Cu<sub>2</sub>Pd<sub>2</sub>O<sub>3</sub> [I4<sub>1</sub>/amd, #141] (temperature: 300) was studied in Boltzmann equation in PET-MAD, on a structure that the potential relaxed and DFT didn't, where its free path beyond which half of the heat is carried at 300 K by the Boltzmann equation in a learned potential equals 36.6 nm, its lattice thermal conductivity along a at 300 K by the Boltzmann equation in a learned potential equals 14.78 W/(m K), its lattice thermal conductivity along b at 300 K by the Boltzmann equation in a learned potential equals 14.78 W/(m K) and its lattice thermal conductivity along c at 300 K by the Boltzmann equation in a learned potential equals 10.55 W/(m K).